tetragonal FeGa$_2$ [P4$_2$/mmc]; r2SCAN meta-GGA; density 7.12 g/cm3; cohesive energy of the solid 3.50 eV per atom; density of states at the Fermi energy 0.318 per eV per atom
rhombohedral Y$_2$Fe$_9$Si$_8$ [R-3m]; r2SCAN meta-GGA; ΔE$_f$ -0.41 eV per atom
tetragonal NpOS [P4/nmm]; r2SCAN meta-GGA; elastic shear modulus 70 GPa; elastic modulus 181 GPa
cubic MnCr$_4$S$_8$ [F-43m]; r2SCAN meta-GGA; cell volume per atom 18.6 A^3/atom
trigonal MnTiN$_2$ [P3m1]; r2SCAN, by a search for non-collinear orders; total magnetization from a noncollinear calculation 0.00 μB per formula unit
orthorhombic CaEuPt$_2$ [Cmcm]; r2SCAN meta-GGA; maximum local magnetic moment 6.65 μB; J$_s$ 0.00 T; Fermi-level spin polarization magnitude 0.0 %; FM stabilisation energy against the most favourable competing order -2 meV per magnetic atom
MgSO4 [Cmcm]; DD-RSH-CAM; theoretical band gap 10.70 eV
orthorhombic TiOS [Pmmn]; GGA-PBE; theoretical direct gap E$_g$^dir 1.59 eV
hexagonal GdCuSn [P6$_3$mc]; r2SCAN meta-GGA; total magnetic moment per atom 0.00 μB/atom
rhombohedral LaIrH$_6$ [R-3m]; r2SCAN meta-GGA; ΔE$_f$ -0.51 eV per atom
orthorhombic Rb$_2$Mn$_3$Se$_4$ [Ibam]; r2SCAN+rVV10; density 4.44 g/cm3; energy above the convex hull of competing phases -74 meV atom⁻¹; cohesive energy of the solid 3.74 eV per atom
monoclinic NiCrO(PO$_4$) [C2/c], transition: Curie; r2SCAN+U fit to orders; mean-field Curie temperature from energy mapping 73 K; Curie-Weiss temperature from energy mapping -46 K; spin-wave bandwidth from exchange constants fitted to magnetic orderings 18 meV; spin-wave stiffness D from energy mapping 63 meV Å²
cubic Cs$_2$Te [Fm-3m]; r2SCAN meta-GGA; density 3.63 g/cm3; energy above the convex hull of competing phases -167 meV atom⁻¹; vs measured: Cs2Te (Pnma): density 4.3 g/cm³ (pycnometric)
monoclinic Tl$_3$TmTe$_6$ [C2/m]; r2SCAN+rVV10 (remark: 4f moments left out); total magnetic moment per atom 0.00 μB/atom
tetragonal EuMnSi [P4/nmm]; r2SCAN meta-GGA; maximum local magnetic moment 6.83 μB; J$_s$ 0.00 T; Fermi-level spin polarization magnitude 0.0 %; FM stabilisation energy against the most favourable competing order -96.7 meV per magnetic atom
TlSmS2 [R-3m]; vdW-DF-cx (remark: 4f moments left out); total magnetic moment per atom 0.00 μB/atom